Simulation summary

## PtCo4Ir [P-3m1, #164]
hybrid DFT (HSE06) results
calculated electronic band gap: 0.00 eV

## beta-Nb2C [P-31m], (11-20) surface, 8.1 Å film
r2SCAN+SOC results
calculated electronic band gap: 0.00 eV
lab value: bulk NbC0.5 (alloy, orthorhombic): band gap = 0 eV (a metal, no gap)